Computed values

When rhombohedral Bi$_3$SnAu$_3$ in R$\bar{3}$ is calculated with r2SCAN+rVV10, the mean Bader effective charge Q$_B$ of Au is -0.69 e, the mean Bader effective charge Q$_B$ of Sn is 0.67 e and the mean Bader effective charge Q$_B$ of Bi is 0.47 e.